Calculated properties

When RhSiTe in P21/c is calculated with hybrid DFT (HSE06), the calculated bandgap energy is 1.0 eV.